r2SCAN-D4/SMD//B3LYP-D4 with 12 explicit outer waters predicts that the aqueous equilibrium C4H16N3³⁺ ⇌ C4H15N3²⁺ + H⁺ (ligand, in any protonation state: diethylenetriamine) (remark: the method's mean absolute error on like measurements is 2.0 log units) has a pKa at 25 °C of 3.9.